First-principles data

Formula	Symmetry	Case	Functional	Electron affinity [eV]
HfPt₃S₈	C2/m	2D sheet, 1 layer	TASK	4.89